Task: estimate the r2SCAN+rVV10 result for a free-standing (111) slab of polar orthorhombic (Pca21) HfO₂ with 5 cation layers (bulk P ∥ c, 1 × [substitutional N_O on the +P face, H⁺(ads) on the −P face] per 45 Å² cell) (remark: not checked against measurements).
Answer: layer-averaged bond length for cation layer 1 (layer 1 at the positive polar face) 2.113 Å, layer-averaged bond length for cation layer 2 (layer 1 at the positive polar face) 2.143 Å, layer-averaged bond length for cation layer 3 (layer 1 at the positive polar face) 2.130 Å, layer-averaged bond length for cation layer 4 (layer 1 at the positive polar face) 2.130 Å and layer-averaged bond length for cation layer 5 (layer 1 at the positive polar face) 2.110 Å